DFT results

- Co2MnGa (P4/mmm), started as P4/mmm (form 1): PBEsol net magnetization 1.06 Bohr magnetons per atom [experimental value: Co2MnGa (cubic Heusler, Fm-3m): saturation moment per atom 1.01 μB]